Computed values

Calculations on an O vacancy near the monoclinic-HfO$_{2}$(001)/amorphous-SiO$_{2}$ interface (2.5 Å inside the m-HfO$_{2}$ layer, measured from interface 1) with r2SCAN (remark: one site in one model; one charge is only metastable; the same calculation in HSE06 missed its lab check) yield an E(-1/-2) − E$_{v}$, m-HfO$_{2}$ of 4.69 eV.